Simulation summary

formula & system & theory & remark & maximum depth d$_{max}$ of Kr below the topmost host atom (negative above it) [Å] & r$_{min}$(projectile–Br) over the trajectory [Å] & r$_{min}$(projectile–Si) over the trajectory [Å] & maximum Si recoil energy in the slab [eV] & maximum Br recoil energy in the slab [eV] \\
\hline
Si(100)-(2×1):Br with one Br per dimer Si atom & one impact of a neutral 25 eV Kr atom, 0° incidence (along the normal), aimed 0.1 Å from the top Si atom, passing an Br 2.1 Å above the top at 0.77 Å and an Si at the top at 0.10 Å, slab temperature 0 K & r²SCAN molecular dynamics & one trajectory, not a mean & -2.76 & 1.85 & 3.15 & 1.69 & 15.51 \\